First-principles data

| compound | system | functional | remark | molecular adsorption energy (negative if bound) [eV] |
|---|---|---|---|---|
| amorphous HfO2 with 6.7×10¹⁴ OH/cm² | H2O adsorbed on a full inhibitor layer of butyl(dimethylamino)dimethylsilane (bound by SiMe2(nBu)(NMe2) + H* → SiC6H15* + C2H7N; 2.5 per nm²), slab cell with a surface area of 1.19 nm² | optB88-vdW//r²SCAN+rVV10 | r2SCAN+rVV10 missed its lab check on layers' densities and losses; one patch of a glass that a learned potential made | -0.98 |
| bare Ru(0001) | tricarbonyl(trimethylenemethane)ruthenium adsorbed on a full inhibitor layer of butylsilane (bound by SiH3(nBu) → SiC4H10* + H2; 6.3 per nm²), 1.57 nm² cell | rev-vdW-DF2//r²SCAN+rVV10 | not checked against measurements; the reference layer relaxed to a lower form | -0.31 |
| Si0.5Ge0.5(100) whose mixed Si-Ge dimers bear OH on Si and H on Ge, on alternating sides of the row | MoO2Cl2 adsorbed on a full inhibitor layer of (dimethylamino)trimethylsilane (bound by SiMe3(NMe2) + H* → SiC3H9* + C2H7N; 3.3 per nm²), slab cell with a surface area of 1.22 nm² | optB88-vdW//r²SCAN+rVV10 | not checked against measurements; one random arrangement of the alloy | -0.54 |
| clean TiN (100) facet | H2 adsorbed on a full inhibitor layer of pivalic acid (bound by tBuCOOH → C5H9O2* + ½ H2; 3.9 per nm²), slab cell with a surface area of 1.78 nm² | optB88-vdW//r²SCAN+rVV10 | r2SCAN+rVV10 missed its lab check on layers' densities and losses; the reference surface relaxed to a lower form | -0.20 |
| clean W(110) surface | bis(diethylamino)silane adsorbed on a full inhibitor layer of butanethiol (bound by BuSH → C4H9S* + ½ H2; 6.1 per nm²), slab cell with a surface area of 1.48 nm² | rev-vdW-DF2//r²SCAN+rVV10 | not checked against measurements | -0.41 |
| clean Mo(110) surface | Mo(CO)6 adsorbed on a full inhibitor layer of diethyl sulfide (bound by Et2S → C2H5S* + C2H5*; 2.6 per nm²), slab cell with a surface area of 1.54 nm² | optB88-vdW//r²SCAN+rVV10 | not checked against measurements | -0.66 |
| clean Cu(111) surface | HfCl4 adsorbed on a full inhibitor layer of thiophene (bound by thiophene → C4H3S* + ½ H2; 4.7 per nm²), slab cell with a surface area of 1.48 nm² | r²SCAN+rVV10 | not checked against measurements | -0.55 |
| amorphous Al2O3 with 7.2×10¹⁴ OH/cm² | MoCl5 adsorbed on a full inhibitor layer of (dimethylamino)dimethyl(3,3,3-trifluoropropyl)silane (bound by SiMe2(C2H4CF3)(NMe2) + H* → SiC5H10F3* + C2H7N; 1.8 per nm²), less one molecule per cell,, slab cell with a surface area of 1.11 nm² | optB88-vdW//r²SCAN+rVV10 | not checked against measurements; one patch of a glass that a learned potential made; the slab has a lower form | -2.22 |
| Ge(100)-(2×1), with one H on each dimer atom | aniline adsorbed, 1.28 nm² cell | HSE06-D3(BJ)//r²SCAN+rVV10 | not checked against measurements | -0.50 |
| bare cubic TaN(100), distorted | tetrakis(dimethylamido)hafnium adsorbed on a full inhibitor layer of aniline (bound by aniline → C6H6N* + ½ H2; 3.9 per nm²), 1.54 nm² cell | r²SCAN+rVV10 | not checked against measurements; its electronic state is in doubt; the ideal slab's distortion is peculiar to this cell | -0.82 |
| clean Pt(111) surface | H2O adsorbed on a full inhibitor layer of butanal (bound by butanal → C4H7O* + ½ H2; 5.4 per nm²), slab cell with a surface area of 1.67 nm² | r²SCAN+rVV10 | this method missed its lab check on layers' densities and losses | -0.24 |
| non-crystalline RuO2 skin on Ru(0001) carrying 3.8 OH groups per nm² (native oxide of ruthenium, modelled) | bis(tert-butylimido)bis(dimethylamido)molybdenum adsorbed, slab cell with a surface area of 1.57 nm² | RPBE//r²SCAN+rVV10 | not checked against measurements; includes a change of the surface's moments; its electronic state is in doubt; one patch of a glass that a learned potential made | 0.34 |
| pristine NiSi(010) in the Pnma setting, where b is the smallest lattice parameter | MoO2Cl2 adsorbed on a full inhibitor layer of butanethiol (bound by BuSH → C4H9S* + H*; 4.4 per nm²), slab cell with a surface area of 1.13 nm² | r²SCAN+rVV10 | not checked against measurements; the slab has a lower form | -0.87 |
| clean Co(0001) surface | H2 adsorbed on a full inhibitor layer of ethanol (bound by EtOH → C2H5O* + ½ H2; 5.4 per nm²), slab cell with a surface area of 1.47 nm² | RPBE//r²SCAN+rVV10 | r2SCAN+rVV10 missed its lab check on layers' densities and losses; a bond of the adsorbed molecule is much longer than in the gas | 0.27 |
| hydroxylated m-ZrO2(-111) with 4.5 bridging OH/nm² | tetrakis(dimethylamido)hafnium adsorbed on a full inhibitor layer of acetic acid (bound by AcOH + OH* → C2H3O2* + H2O; 4.5 per nm²), slab cell with a surface area of 1.33 nm² | HSE06-D3(BJ)//r²SCAN+rVV10 | not checked against measurements | -0.91 |
| amorphous Si3N4 with 4.3×10¹⁴ cm⁻² NH2 and 4.3×10¹⁴ cm⁻² NH | bis(ethylcyclopentadienyl)ruthenium adsorbed on a full inhibitor layer of 1,2-ethanedithiol (bound by ethanedithiol + NH2* → C2H5S2* + NH3; 3.4 per nm²), less one molecule per cell,, slab cell with a surface area of 1.16 nm² | optB88-vdW//r²SCAN+rVV10 | not checked against measurements; one patch of a glass that a learned potential made; the reference layer relaxed to a lower form; the slab has a lower form | -1.10 |
| amorphous WO3 with 4.1 OH per nm² (a model of tungsten's native oxide), carrying the product of O-H* + Ru(C6H6)(chd) → O-Ru(C6H6)(chd·H)* | H2 adsorbed, slab cell with a surface area of 1.46 nm² | rev-vdW-DF2//r²SCAN+rVV10 | not checked against measurements; one patch of a glass that a learned potential made | -0.09 |
| amorphous TiO2 with 4.1×10¹⁴ OH/cm² | TiCl4 adsorbed on a full inhibitor layer of acetylacetone (enol) (bound by Hacac + OH* → C5H7O2* + H2O; 2.0 per nm²), slab cell with a surface area of 1.46 nm² | r²SCAN+rVV10 | not checked against measurements; one patch of a glass that a learned potential made | -1.18 |
| (101)-oriented α-cristobalite SiO2 with surface Si–H species at an areal density of 4.9 nm⁻² | bis(ethylbenzene)molybdenum adsorbed, slab cell with a surface area of 1.63 nm² | r²SCAN+rVV10 | not checked against measurements | -0.58 |
| model native oxide of Mo: a-MoO3, 4.1 OH nm⁻² | tetrakis(dimethylamido)hafnium adsorbed on a full inhibitor layer of 3-hexyne (bound by hexyne + H* → C6H11*; 2.7 per nm²), less one molecule per cell,, slab cell with a surface area of 1.46 nm² | rev-vdW-DF2//r²SCAN+rVV10 | not checked against measurements; one patch of a glass that a learned potential made | -0.94 |
| wurtzite CoO(0001) with 5.7 bridging OH per nm² (a model of native cobalt oxide) | tricarbonyl(trimethylenemethane)ruthenium adsorbed on a full inhibitor layer of aniline (bound by aniline + OH* → C6H6N* + H2O; 3.6 per nm²), less one molecule per cell,, slab cell with a surface area of 1.40 nm² | HSE06-D3(BJ)//r²SCAN+rVV10 | not checked against measurements | -0.75 |
| H-passivated Si(110) with a single H bonded to every outermost Si atom | RuO4 adsorbed, slab cell with a surface area of 1.25 nm² | rev-vdW-DF2//r²SCAN+rVV10 | not checked against measurements; a lower, reacted state exists; an electron probably moves on adsorption | -0.31 |